Calculated properties

[PBEsol] Sc2InGaO6 [R3]: conduction-band effective mass = 0.38 mₑ